{"formula": "Fe₁₄RhIr", "sg": "P4/mmm, No. 123", "xc": "DFT (r2SCAN)", "first-neighbor distance r(Fe–Fe) [angstrom]": 2.49, "minimum Fe–Ir interatomic distance [angstrom]": 2.53, "minimum Fe–Rh interatomic distance [angstrom]": 2.53}